Calculated properties

CsCl-type PdLi / DFT-r2SCAN / Fermi-level density of states 0.28 per eV per atom
Hf3CrCo8 (R3m) / DFT-r2SCAN / Fermi-level density of states 0.96 per eV per atom
In3AgTi4 (No. 139) / DFT-r2SCAN / Fermi-level density of states 0.35 per eV per atom
Al5PdNiCa (No. 44) / DFT-r2SCAN / Fermi-level density of states 0.31 per eV per atom
Ga2GePo (No. 122) / r2SCAN+rVV10 / Fermi-level density of states 0.001 per eV per atom
Al8TiHf3 (No. 160) / DFT-r2SCAN / Fermi-level density of states 0.23 per eV per atom
UCr6S8 (No. 148) / DFT-r2SCAN / Fermi-level density of states 0.21 per eV per atom
HfTi4Os (C2/m) / DFT-r2SCAN / Fermi-level density of states 0.78 per eV per atom